Relaxed structures from a DFT study of Rh(CH2CHCHCH2)Cp adsorbed on Rh(111) precovered with 12.7 H per nm²

They can include metastable forms and reference structures, such as a clean host or a free molecule. Learned potentials proposed many of the starting structures, and made any amorphous part.

A slab (C9H31Rh101), relaxed in rev-vdW-DF2 with the first 50 atoms held:
141
Lattice="13.4753 0 0 -6.7377 11.67 0 0 0 27.5" pbc="T T F"
Rh 0 1.556 6
Rh 2.695 1.556 6
Rh 5.39 1.556 6
Rh 8.085 1.556 6
Rh 10.78 1.556 6
Rh -1.347 3.89 6
Rh 1.348 3.89 6
Rh 4.043 3.89 6
Rh 6.738 3.89 6
Rh 9.433 3.89 6
Rh -2.695 6.224 6
Rh 0 6.224 6
Rh 2.695 6.224 6
Rh 5.39 6.224 6
Rh 8.085 6.224 6
Rh -4.043 8.558 6
Rh -1.347 8.558 6
Rh 1.348 8.558 6
Rh 4.043 8.558 6
Rh 6.738 8.558 6
Rh -5.39 10.892 6
Rh -2.695 10.892 6
Rh 0 10.892 6
Rh 2.695 10.892 6
Rh 5.39 10.892 6
Rh 1.348 0.778 8.2
Rh 4.043 0.778 8.2
Rh 6.738 0.778 8.2
Rh 9.433 0.778 8.2
Rh 12.128 0.778 8.2
Rh 0 3.112 8.2
Rh 2.695 3.112 8.2
Rh 5.39 3.112 8.2
Rh 8.085 3.112 8.2
Rh 10.78 3.112 8.2
Rh -1.347 5.446 8.2
Rh 1.348 5.446 8.2
Rh 4.043 5.446 8.2
Rh 6.738 5.446 8.2
Rh 9.433 5.446 8.2
Rh -2.695 7.78 8.2
Rh 0 7.78 8.2
Rh 2.695 7.78 8.2
Rh 5.39 7.78 8.2
Rh 8.085 7.78 8.2
Rh -4.043 10.114 8.2
Rh -1.347 10.114 8.2
Rh 1.348 10.114 8.2
Rh 4.043 10.114 8.2
Rh 6.738 10.114 8.2
Rh 10.767 4.674 10.349
Rh 2.694 0.002 10.363
Rh 5.388 0.003 10.367
Rh 10.79 0.001 10.392
Rh 1.333 2.332 10.374
Rh 4.036 2.337 10.371
Rh 6.733 2.337 10.367
Rh 9.435 2.331 10.362
Rh 12.12 2.327 10.365
Rh -0.007 4.663 10.375
Rh 2.697 4.674 10.369
Rh 5.385 4.671 10.37
Rh 8.079 4.67 10.368
Rh -4.045 7.005 10.372
Rh -1.349 7.004 10.369
Rh 1.346 7.003 10.37
Rh 4.04 7.011 10.371
Rh 6.735 7.001 10.365
Rh -2.697 9.338 10.371
Rh 0.003 9.339 10.369
Rh 2.7 9.349 10.379
Rh 5.389 9.347 10.388
Rh 8.081 9.338 10.366
Rh 6.723 11.647 10.382
Rh 1.358 11.667 10.377
Rh -0.037 1.583 12.544
Rh 8.084 1.575 12.54
Rh 2.678 1.562 12.604
Rh 5.377 1.566 12.602
Rh 10.753 1.593 12.62
Rh -1.365 3.86 12.569
Rh 1.293 3.877 12.603
Rh 4.025 3.897 12.599
Rh 6.725 3.903 12.605
Rh 9.448 3.885 12.553
Rh -2.702 6.21 12.595
Rh -0.012 6.228 12.599
Rh 2.683 6.233 12.603
Rh 5.377 6.233 12.602
Rh 8.075 6.227 12.601
Rh -4.047 8.561 12.6
Rh -1.354 8.564 12.596
Rh 1.349 8.575 12.594
Rh 4.033 8.58 12.552
Rh 6.727 8.561 12.582
Rh -5.392 10.904 12.569
Rh -2.7 10.901 12.598
Rh -0.003 10.911 12.588
Rh 2.715 10.962 12.654
Rh 5.369 10.943 12.818
H 1.304 0.793 13.549
H 8.088 3.118 13.544
H 6.819 10.047 13.541
H 1.321 10.107 13.541
H 4.026 0.788 13.582
H 6.748 0.785 13.56
H 2.674 3.118 13.559
H 5.378 3.119 13.581
H -1.371 5.409 13.559
H 9.437 5.436 13.566
H 1.344 5.454 13.557
H 4.02 5.451 13.583
H 6.722 5.455 13.584
H -2.701 7.779 13.57
H -0.013 7.789 13.572
H 2.677 7.81 13.569
H 5.392 7.8 13.562
H 8.082 7.784 13.573
H -4.043 10.12 13.57
H -1.351 10.125 13.569
C 10.463 1.292 14.7
Rh -0.214 2.879 14.715
C 3.207 11.566 14.661
C 4.382 10.697 14.788
C 5.549 11.508 14.959
H 9.804 2.072 15.094
H 4.314 9.648 15.079
C 11.872 1.246 15.205
H 2.281 11.327 15.197
H 6.482 11.121 15.371
H 0.385 5.457 15.73
H 2.225 3.814 15.8
C 0.176 4.461 16.126
H -1.967 4.708 16.051
H 1.774 1.416 16.241
C 1.244 3.503 16.169
H 11.904 1.46 16.289
C -1.157 4.029 16.326
C 0.98 2.14 16.437
H -1.404 3.304 17.106
H 0.249 1.842 17.191

A slab (C9H31Rh101), relaxed in rev-vdW-DF2 with the first 50 atoms held:
141
Lattice="13.4753 0 0 -6.7377 11.67 0 0 0 27.5" pbc="T T F"
Rh 0 1.556 6
Rh 2.695 1.556 6
Rh 5.39 1.556 6
Rh 8.085 1.556 6
Rh 10.78 1.556 6
Rh -1.347 3.89 6
Rh 1.348 3.89 6
Rh 4.043 3.89 6
Rh 6.738 3.89 6
Rh 9.433 3.89 6
Rh -2.695 6.224 6
Rh 0 6.224 6
Rh 2.695 6.224 6
Rh 5.39 6.224 6
Rh 8.085 6.224 6
Rh -4.043 8.558 6
Rh -1.347 8.558 6
Rh 1.348 8.558 6
Rh 4.043 8.558 6
Rh 6.738 8.558 6
Rh -5.39 10.892 6
Rh -2.695 10.892 6
Rh 0 10.892 6
Rh 2.695 10.892 6
Rh 5.39 10.892 6
Rh 1.348 0.778 8.2
Rh 4.043 0.778 8.2
Rh 6.738 0.778 8.2
Rh 9.433 0.778 8.2
Rh 12.128 0.778 8.2
Rh 0 3.112 8.2
Rh 2.695 3.112 8.2
Rh 5.39 3.112 8.2
Rh 8.085 3.112 8.2
Rh 10.78 3.112 8.2
Rh -1.347 5.446 8.2
Rh 1.348 5.446 8.2
Rh 4.043 5.446 8.2
Rh 6.738 5.446 8.2
Rh 9.433 5.446 8.2
Rh -2.695 7.78 8.2
Rh 0 7.78 8.2
Rh 2.695 7.78 8.2
Rh 5.39 7.78 8.2
Rh 8.085 7.78 8.2
Rh -4.043 10.114 8.2
Rh -1.347 10.114 8.2
Rh 1.348 10.114 8.2
Rh 4.043 10.114 8.2
Rh 6.738 10.114 8.2
Rh 10.765 4.675 10.347
Rh 2.691 0.002 10.37
Rh 5.388 0.005 10.367
Rh 8.092 0.002 10.38
Rh 1.344 2.336 10.373
Rh 4.043 2.335 10.372
Rh 6.739 2.334 10.376
Rh 9.437 2.333 10.385
Rh 12.118 2.341 10.354
Rh 0 4.666 10.37
Rh 2.695 4.669 10.375
Rh 5.388 4.666 10.369
Rh 8.08 4.669 10.373
Rh -1.35 7.007 10.369
Rh 1.348 7.004 10.364
Rh 4.039 7.009 10.374
Rh 6.734 7 10.369
Rh 9.429 7.006 10.369
Rh -5.391 9.336 10.36
Rh -2.695 9.339 10.37
Rh 0.003 9.341 10.368
Rh 2.696 9.347 10.381
Rh 5.389 9.335 10.376
Rh 6.732 11.639 10.365
Rh 4.029 11.664 10.383
H 11.917 0.79 11.795
Rh 0.01 1.56 12.548
Rh -1.375 3.91 12.513
Rh 4.046 8.573 12.55
Rh 2.68 1.56 12.604
Rh 5.384 1.565 12.604
Rh 8.111 1.57 12.564
Rh 1.289 3.873 12.61
Rh 4.027 3.895 12.604
Rh 6.728 3.9 12.609
Rh 9.446 3.894 12.572
Rh -2.712 6.228 12.597
Rh -0.012 6.227 12.595
Rh 2.683 6.23 12.603
Rh 5.383 6.223 12.601
Rh 8.073 6.23 12.608
Rh -4.061 8.572 12.6
Rh -1.356 8.569 12.595
Rh 1.347 8.568 12.585
Rh 6.733 8.593 12.565
Rh -5.414 10.878 12.568
Rh -2.701 10.902 12.603
Rh -0.001 10.913 12.587
Rh 2.72 10.955 12.657
Rh 5.405 10.861 12.794
Rh 10.763 1.649 12.9
H -1.376 5.456 13.545
H 5.421 7.773 13.537
H 1.301 10.101 13.517
H 1.332 0.774 13.557
H 4.031 0.79 13.583
H 6.753 0.777 13.566
H 2.672 3.107 13.569
H 5.382 3.117 13.585
H 8.103 3.115 13.561
H 1.331 5.46 13.564
H 4.023 5.457 13.585
H 6.723 5.454 13.591
H 9.436 5.458 13.579
H -2.707 7.785 13.568
H -0.008 7.791 13.568
H 2.673 7.799 13.561
H 8.078 7.805 13.573
H -4.06 10.114 13.575
H -1.353 10.128 13.572
Rh -0.68 2.712 14.689
C 4.454 10.391 14.734
C 3.228 11.206 14.7
C 10.405 0.94 14.892
C 5.589 11.239 14.944
H 4.439 9.326 14.977
H 2.337 10.86 15.236
H 6.551 10.866 15.302
C 11.821 0.916 15.352
H 9.709 1.638 15.369
H 1.596 4.169 15.593
H -0.538 5.386 15.659
H 1.684 1.728 16.033
C 0.73 3.662 16.027
C -0.514 4.375 16.074
H 10.818 4.21 16.183
C 0.775 2.274 16.297
H 11.925 1.056 16.441
C -1.713 3.702 16.388
H 0.188 1.841 17.109
H 11.727 2.942 17.172

A slab (C9H31Rh101), relaxed in rev-vdW-DF2 with the first 50 atoms held:
141
Lattice="13.4753 0 0 -6.7377 11.67 0 0 0 27.5" pbc="T T F"
Rh 0 1.556 6
Rh 2.695 1.556 6
Rh 5.39 1.556 6
Rh 8.085 1.556 6
Rh 10.78 1.556 6
Rh -1.347 3.89 6
Rh 1.348 3.89 6
Rh 4.043 3.89 6
Rh 6.738 3.89 6
Rh 9.433 3.89 6
Rh -2.695 6.224 6
Rh 0 6.224 6
Rh 2.695 6.224 6
Rh 5.39 6.224 6
Rh 8.085 6.224 6
Rh -4.043 8.558 6
Rh -1.347 8.558 6
Rh 1.348 8.558 6
Rh 4.043 8.558 6
Rh 6.738 8.558 6
Rh -5.39 10.892 6
Rh -2.695 10.892 6
Rh 0 10.892 6
Rh 2.695 10.892 6
Rh 5.39 10.892 6
Rh 1.348 0.778 8.2
Rh 4.043 0.778 8.2
Rh 6.738 0.778 8.2
Rh 9.433 0.778 8.2
Rh 12.128 0.778 8.2
Rh 0 3.112 8.2
Rh 2.695 3.112 8.2
Rh 5.39 3.112 8.2
Rh 8.085 3.112 8.2
Rh 10.78 3.112 8.2
Rh -1.347 5.446 8.2
Rh 1.348 5.446 8.2
Rh 4.043 5.446 8.2
Rh 6.738 5.446 8.2
Rh 9.433 5.446 8.2
Rh -2.695 7.78 8.2
Rh 0 7.78 8.2
Rh 2.695 7.78 8.2
Rh 5.39 7.78 8.2
Rh 8.085 7.78 8.2
Rh -4.043 10.114 8.2
Rh -1.347 10.114 8.2
Rh 1.348 10.114 8.2
Rh 4.043 10.114 8.2
Rh 6.738 10.114 8.2
Rh 0.01 0.01 10.353
Rh 2.693 0.009 10.357
Rh 5.395 0.002 10.374
Rh 10.771 -0.001 10.383
Rh 1.349 2.343 10.372
Rh 4.043 2.336 10.371
Rh 6.737 2.319 10.363
Rh 9.412 2.315 10.394
Rh 12.124 2.336 10.37
Rh -0.001 4.673 10.371
Rh 2.692 4.676 10.369
Rh 5.379 4.668 10.352
Rh 8.084 4.663 10.369
Rh 10.773 4.661 10.374
Rh -4.04 7.005 10.365
Rh -1.347 6.997 10.361
Rh 1.342 7.028 10.401
Rh 4.036 7.004 10.351
Rh 6.738 7.005 10.366
Rh -5.39 9.34 10.365
Rh -2.693 9.342 10.367
Rh 0.005 9.336 10.379
Rh 2.685 9.343 10.402
Rh 5.387 9.341 10.361
Rh 1.349 11.663 10.387
Rh 10.768 1.58 12.549
Rh 6.726 3.888 12.509
Rh 0.003 1.574 12.602
Rh 2.708 1.576 12.604
Rh 5.403 1.607 12.586
Rh -1.356 3.9 12.611
Rh 1.343 3.909 12.603
Rh 4.05 3.896 12.565
Rh 9.394 3.869 12.588
Rh -2.71 6.221 12.603
Rh -0.011 6.238 12.594
Rh 2.688 6.247 12.598
Rh 5.387 6.214 12.583
Rh 8.088 6.221 12.59
Rh 4.055 8.542 12.556
Rh -4.055 8.567 12.595
Rh -1.367 8.554 12.57
Rh 6.743 8.564 12.595
Rh -5.387 10.908 12.588
Rh -2.709 10.921 12.581
Rh -0.015 10.913 12.574
Rh 5.416 10.918 12.562
Rh 8.038 1.543 12.744
Rh 2.736 10.924 12.732
Rh 1.326 8.646 12.78
H 6.74 5.46 13.513
H 4.271 10.041 13.5
H -1.492 10.051 13.501
H 1.347 0.794 13.573
H 4.082 0.804 13.578
H 12.132 0.773 13.555
H -0.006 3.127 13.586
H 2.703 3.123 13.575
H 10.737 3.112 13.571
H -1.364 5.449 13.583
H 9.399 5.437 13.577
H 1.34 5.473 13.578
H 4.05 5.458 13.558
H -0.059 7.75 13.582
H -2.713 7.781 13.569
H 2.703 7.761 13.589
H 5.397 7.761 13.56
H 8.075 7.779 13.576
H -4.047 10.137 13.569
H 6.74 10.13 13.564
C 0.296 11.005 14.643
C 7.872 0.57 14.681
C 9.266 0.089 14.77
Rh 6.677 2.64 14.76
C 1.171 9.819 14.761
C 2.523 10.336 14.868
H 10.091 0.725 15.092
H 3.352 9.74 15.247
H -0.665 11.02 15.162
H 0.853 8.948 15.341
H 4.468 4.29 15.485
H 7.623 1.252 15.572
H 6.69 5.371 15.595
H 4.246 1.86 16.006
C 5.289 3.75 15.962
C 6.576 4.377 16.033
C 5.168 2.374 16.285
H 8.699 4.083 16.267
C 7.714 3.646 16.442
H 5.701 1.946 17.139
H 7.659 2.922 17.259

A slab (C9H31Rh101), relaxed in rev-vdW-DF2 with the first 50 atoms held:
141
Lattice="13.4753 0 0 -6.7377 11.67 0 0 0 27.5" pbc="T T F"
Rh 0 1.556 6
Rh 2.695 1.556 6
Rh 5.39 1.556 6
Rh 8.085 1.556 6
Rh 10.78 1.556 6
Rh -1.347 3.89 6
Rh 1.348 3.89 6
Rh 4.043 3.89 6
Rh 6.738 3.89 6
Rh 9.433 3.89 6
Rh -2.695 6.224 6
Rh 0 6.224 6
Rh 2.695 6.224 6
Rh 5.39 6.224 6
Rh 8.085 6.224 6
Rh -4.043 8.558 6
Rh -1.347 8.558 6
Rh 1.348 8.558 6
Rh 4.043 8.558 6
Rh 6.738 8.558 6
Rh -5.39 10.892 6
Rh -2.695 10.892 6
Rh 0 10.892 6
Rh 2.695 10.892 6
Rh 5.39 10.892 6
Rh 1.348 0.778 8.2
Rh 4.043 0.778 8.2
Rh 6.738 0.778 8.2
Rh 9.433 0.778 8.2
Rh 12.128 0.778 8.2
Rh 0 3.112 8.2
Rh 2.695 3.112 8.2
Rh 5.39 3.112 8.2
Rh 8.085 3.112 8.2
Rh 10.78 3.112 8.2
Rh -1.347 5.446 8.2
Rh 1.348 5.446 8.2
Rh 4.043 5.446 8.2
Rh 6.738 5.446 8.2
Rh 9.433 5.446 8.2
Rh -2.695 7.78 8.2
Rh 0 7.78 8.2
Rh 2.695 7.78 8.2
Rh 5.39 7.78 8.2
Rh 8.085 7.78 8.2
Rh -4.043 10.114 8.2
Rh -1.347 10.114 8.2
Rh 1.348 10.114 8.2
Rh 4.043 10.114 8.2
Rh 6.738 10.114 8.2
Rh 10.766 4.674 10.349
Rh 2.692 0.001 10.369
Rh 5.387 0.006 10.367
Rh 8.093 0.003 10.368
Rh 1.341 2.336 10.377
Rh 4.038 2.335 10.374
Rh 6.735 2.335 10.373
Rh 9.438 2.334 10.384
Rh 12.119 2.339 10.357
Rh -0.002 4.666 10.37
Rh 2.691 4.668 10.375
Rh 5.385 4.668 10.369
Rh 8.078 4.668 10.37
Rh -1.351 7.005 10.369
Rh 1.348 7.005 10.367
Rh 4.039 7.01 10.376
Rh 6.735 6.999 10.367
Rh 9.428 7.007 10.369
Rh -2.699 9.339 10.37
Rh 0 9.34 10.359
Rh 2.699 9.344 10.369
Rh 5.391 9.334 10.386
Rh 8.08 9.338 10.37
Rh 6.73 11.64 10.38
Rh 4.039 11.664 10.377
H 11.939 0.756 11.807
Rh -1.379 3.905 12.519
Rh -0.006 1.57 12.566
Rh 2.67 1.561 12.606
Rh 5.38 1.561 12.606
Rh 8.093 1.561 12.551
Rh 1.293 3.881 12.599
Rh 4.025 3.895 12.605
Rh 6.723 3.898 12.606
Rh 9.44 3.894 12.566
Rh -2.709 6.225 12.597
Rh -0.01 6.229 12.596
Rh 2.677 6.232 12.609
Rh 5.377 6.225 12.6
Rh 8.074 6.226 12.604
Rh -4.045 8.563 12.6
Rh -1.34 8.576 12.595
Rh 1.343 8.607 12.563
Rh 4.019 8.574 12.554
Rh 6.728 8.557 12.587
Rh -5.389 10.892 12.595
Rh -2.696 10.903 12.601
Rh 0.022 10.895 12.56
Rh 2.684 10.935 12.579
Rh 10.744 1.634 12.885
Rh 5.349 10.879 12.909
H 8.092 3.12 13.547
H -1.372 5.457 13.545
H 1.316 0.779 13.577
H 4.027 0.791 13.582
H 6.753 0.762 13.553
H 2.67 3.108 13.568
H 5.38 3.114 13.585
H 1.327 5.46 13.573
H 4.02 5.458 13.585
H 6.721 5.453 13.586
H 9.435 5.451 13.576
H -2.695 7.784 13.567
H 0.001 7.809 13.561
H 2.651 7.806 13.554
H 5.397 7.774 13.551
H 8.085 7.78 13.575
H 6.836 10.046 13.585
H -4.035 10.117 13.579
H -1.325 10.127 13.565
C 2.977 11.209 14.64
Rh -0.863 2.642 14.715
C 10.139 0.948 14.849
C 4.195 10.398 14.773
H 4.17 9.331 15.005
H 2.028 10.856 15.065
C 5.306 11.252 15.07
H 9.413 1.656 15.259
C 11.518 0.935 15.405
H 6.229 10.887 15.524
H 1.517 3.942 15.589
H -0.521 5.311 15.631
C 0.618 3.508 16.033
H 1.421 1.508 16.071
C -0.572 4.311 16.067
H 10.755 4.321 16.193
C 0.557 2.125 16.325
C -1.818 3.742 16.403
H 11.558 1.127 16.49
H -0.061 1.751 17.144
H 11.568 3.004 17.202

A slab (C9H31Rh101), relaxed in rev-vdW-DF2 with the first 50 atoms held:
141
Lattice="13.4753 0 0 -6.7377 11.67 0 0 0 27.5" pbc="T T F"
Rh 0 1.556 6
Rh 2.695 1.556 6
Rh 5.39 1.556 6
Rh 8.085 1.556 6
Rh 10.78 1.556 6
Rh -1.347 3.89 6
Rh 1.348 3.89 6
Rh 4.043 3.89 6
Rh 6.738 3.89 6
Rh 9.433 3.89 6
Rh -2.695 6.224 6
Rh 0 6.224 6
Rh 2.695 6.224 6
Rh 5.39 6.224 6
Rh 8.085 6.224 6
Rh -4.043 8.558 6
Rh -1.347 8.558 6
Rh 1.348 8.558 6
Rh 4.043 8.558 6
Rh 6.738 8.558 6
Rh -5.39 10.892 6
Rh -2.695 10.892 6
Rh 0 10.892 6
Rh 2.695 10.892 6
Rh 5.39 10.892 6
Rh 1.348 0.778 8.2
Rh 4.043 0.778 8.2
Rh 6.738 0.778 8.2
Rh 9.433 0.778 8.2
Rh 12.128 0.778 8.2
Rh 0 3.112 8.2
Rh 2.695 3.112 8.2
Rh 5.39 3.112 8.2
Rh 8.085 3.112 8.2
Rh 10.78 3.112 8.2
Rh -1.347 5.446 8.2
Rh 1.348 5.446 8.2
Rh 4.043 5.446 8.2
Rh 6.738 5.446 8.2
Rh 9.433 5.446 8.2
Rh -2.695 7.78 8.2
Rh 0 7.78 8.2
Rh 2.695 7.78 8.2
Rh 5.39 7.78 8.2
Rh 8.085 7.78 8.2
Rh -4.043 10.114 8.2
Rh -1.347 10.114 8.2
Rh 1.348 10.114 8.2
Rh 4.043 10.114 8.2
Rh 6.738 10.114 8.2
Rh -0.003 0.003 10.373
Rh 2.693 0.001 10.363
Rh 5.391 0.001 10.363
Rh 8.085 0.001 10.366
Rh 10.781 0.001 10.364
Rh -1.347 2.335 10.371
Rh 1.344 2.335 10.372
Rh 4.041 2.335 10.362
Rh 6.738 2.334 10.368
Rh 9.432 2.335 10.364
Rh -0.002 4.666 10.371
Rh 2.691 4.668 10.365
Rh 5.391 4.667 10.363
Rh 8.085 4.667 10.373
Rh 10.78 4.665 10.371
Rh -4.044 7.002 10.367
Rh -1.348 7.002 10.362
Rh 1.347 7.003 10.362
Rh 4.04 7.006 10.363
Rh 6.736 7.002 10.361
Rh -5.392 9.338 10.363
Rh -2.695 9.337 10.368
Rh 0.001 9.337 10.362
Rh 2.697 9.337 10.37
Rh 5.388 9.338 10.371
Rh 2.72 1.546 12.571
Rh 5.355 1.547 12.576
Rh 8.099 1.547 12.57
Rh 10.746 1.546 12.575
Rh -0.005 1.565 12.604
Rh -1.351 3.896 12.604
Rh 1.35 3.901 12.606
Rh 4.035 3.911 12.564
Rh 6.718 3.894 12.605
Rh 9.42 3.883 12.599
Rh -2.7 6.24 12.587
Rh 2.703 6.221 12.562
Rh 5.366 6.221 12.562
Rh -0.004 6.264 12.576
Rh 8.074 6.263 12.583
Rh -4.075 8.55 12.582
Rh 1.314 8.546 12.576
Rh 6.756 8.544 12.567
Rh -1.329 8.551 12.571
Rh 4.031 8.552 12.611
Rh -5.386 10.891 12.594
Rh -2.7 10.924 12.573
Rh -0.008 10.896 12.596
Rh 2.685 10.922 12.571
Rh 5.368 10.899 12.6
H 6.69 5.438 13.549
H 9.432 5.456 13.544
H -2.685 7.777 13.547
H 6.736 10.112 13.549
H 1.357 0.777 13.562
H 6.729 0.776 13.555
H 12.107 0.777 13.57
H -0.004 3.121 13.582
H 2.707 3.124 13.559
H 5.362 3.127 13.564
H 8.082 3.109 13.571
H 10.758 3.114 13.57
H -1.352 5.47 13.563
H 1.357 5.465 13.56
H 2.683 7.765 13.564
H 5.384 7.766 13.561
H -4.048 10.148 13.556
H -1.351 10.12 13.559
H 1.332 10.121 13.556
H 4.024 10.131 13.571
H 7.49 8.947 15.693
H 6.895 6.311 15.85
C 7.889 6.744 15.929
C 8.203 8.143 15.86
H -3.298 9.232 15.941
C -3.853 8.299 15.99
C 9.102 6.035 16.163
C -3.31 6.993 16.236
H 9.206 4.958 16.27
H -2.258 6.764 16.387
Rh 8.788 7.487 17.881
H 6.705 9.174 18.812
C 7.62 8.725 19.203
H 6.64 6.784 19.587
H -2.522 6.889 19.612
C 7.567 7.36 19.609
C -3.464 7.439 19.652
H -5.176 9.431 19.684
C 8.813 6.689 19.843
H 8.823 5.608 20.001
H -3.373 8.461 20.026

A slab (C9H31Rh101), relaxed in rev-vdW-DF2 with the first 50 atoms held:
141
Lattice="13.4753 0 0 -6.7377 11.67 0 0 0 27.5" pbc="T T F"
Rh 0 1.556 6
Rh 2.695 1.556 6
Rh 5.39 1.556 6
Rh 8.085 1.556 6
Rh 10.78 1.556 6
Rh -1.347 3.89 6
Rh 1.348 3.89 6
Rh 4.043 3.89 6
Rh 6.738 3.89 6
Rh 9.433 3.89 6
Rh -2.695 6.224 6
Rh 0 6.224 6
Rh 2.695 6.224 6
Rh 5.39 6.224 6
Rh 8.085 6.224 6
Rh -4.043 8.558 6
Rh -1.347 8.558 6
Rh 1.348 8.558 6
Rh 4.043 8.558 6
Rh 6.738 8.558 6
Rh -5.39 10.892 6
Rh -2.695 10.892 6
Rh 0 10.892 6
Rh 2.695 10.892 6
Rh 5.39 10.892 6
Rh 1.348 0.778 8.2
Rh 4.043 0.778 8.2
Rh 6.738 0.778 8.2
Rh 9.433 0.778 8.2
Rh 12.128 0.778 8.2
Rh 0 3.112 8.2
Rh 2.695 3.112 8.2
Rh 5.39 3.112 8.2
Rh 8.085 3.112 8.2
Rh 10.78 3.112 8.2
Rh -1.347 5.446 8.2
Rh 1.348 5.446 8.2
Rh 4.043 5.446 8.2
Rh 6.738 5.446 8.2
Rh 9.433 5.446 8.2
Rh -2.695 7.78 8.2
Rh 0 7.78 8.2
Rh 2.695 7.78 8.2
Rh 5.39 7.78 8.2
Rh 8.085 7.78 8.2
Rh -4.043 10.114 8.2
Rh -1.347 10.114 8.2
Rh 1.348 10.114 8.2
Rh 4.043 10.114 8.2
Rh 6.738 10.114 8.2
Rh 9.43 2.318 10.339
Rh -1.336 7.012 10.34
Rh -0.003 0.005 10.389
Rh 2.69 0.006 10.364
Rh 5.39 0 10.371
Rh 8.084 -0.001 10.371
Rh 10.783 -0.001 10.369
Rh 1.348 2.334 10.382
Rh 4.035 2.335 10.364
Rh 6.735 2.334 10.37
Rh 12.12 2.33 10.392
Rh -2.694 4.668 10.373
Rh -0.001 4.677 10.392
Rh 2.689 4.668 10.389
Rh 5.39 4.669 10.367
Rh 8.086 4.668 10.368
Rh -4.043 7 10.368
Rh 1.349 7 10.369
Rh 4.051 7.006 10.357
Rh 6.743 6.999 10.382
Rh -2.697 9.338 10.37
Rh 0 9.338 10.371
Rh 2.696 9.336 10.371
Rh 5.391 9.326 10.357
Rh 8.084 9.336 10.367
H -0.224 3.24 11.749
Rh 2.68 1.565 12.54
Rh 9.447 3.889 12.531
Rh -2.688 6.212 12.533
Rh 5.367 1.57 12.603
Rh 8.08 1.571 12.599
Rh 10.737 1.59 12.552
Rh 4.029 3.886 12.558
Rh 6.737 3.9 12.605
Rh -0.052 6.244 12.552
Rh 2.712 6.235 12.57
Rh 5.392 6.224 12.606
Rh 8.123 6.201 12.625
Rh -4.052 8.553 12.605
Rh -1.363 8.554 12.599
Rh 1.337 8.565 12.609
Rh 4.039 8.56 12.592
Rh 6.738 8.556 12.606
Rh -5.394 10.906 12.558
Rh -2.719 10.904 12.603
Rh -0.013 10.899 12.597
Rh 2.684 10.897 12.61
Rh 5.389 10.872 12.571
Rh 0.006 1.555 12.813
Rh 1.351 3.886 12.812
Rh -1.428 3.936 12.922
H 11.977 0.659 13.481
H 1.376 5.638 13.482
H 4.034 0.783 13.573
H 6.719 0.795 13.568
H 9.401 0.796 13.578
H 5.375 3.11 13.575
H 8.095 3.132 13.561
H 4.014 5.43 13.569
H 6.735 5.454 13.58
H -2.708 7.761 13.562
H -0.031 7.798 13.578
H 2.687 7.784 13.572
H 5.388 7.781 13.581
H 8.077 7.777 13.58
H -4.048 10.127 13.575
H -1.372 10.121 13.568
H 1.335 10.121 13.585
H 4.035 10.119 13.572
H 6.737 10.146 13.569
Rh 9.745 5.259 14.661
C 0.919 1.737 14.813
C 1.651 3.016 14.814
C -0.479 2.04 14.903
C -0.677 3.5 14.894
C 0.681 4.068 14.903
H 1.369 0.8 15.141
H 2.687 3.103 15.142
H 12.252 1.361 15.317
H 0.889 5.055 15.314
H -1.447 3.94 15.533
H 8.645 3.02 16.062
H -2.376 7.346 16.076
H 7.384 5.169 16.202
H 8.608 7.325 16.209
C 9.19 3.938 16.29
C -2.885 6.406 16.298
C 8.466 5.153 16.36
C 9.176 6.404 16.363
H 10.117 3.795 16.854
H -2.288 5.681 16.86
